## InGaZnO$_{4}$ quenched into the amorphous state at 3 K ps⁻¹, O atom (of a hydroxyl; neighbours In at 2.19 Å (which has 6 O), In at 2.20 Å (5 O), In at 2.29 Å (5 O); H at 0.997 Å; 1.0 Å from the defect) at interstitial H (charge +1; as a hydroxyl; nearest metals In at 2.5 Å, In at 2.7 Å, In at 2.7 Å, Zn at 2.7 Å and Ga at 2.7 Å)
r2SCAN with half a core hole results
remark: such values missed their lab check; a learned potential made the glass
shift in the O K-edge absorption threshold with respect to the same atom without the defect: 2.23 eV
O K-edge XAS spectral centroid relative to that of the same atom in the absence of the defect: 1.36 eV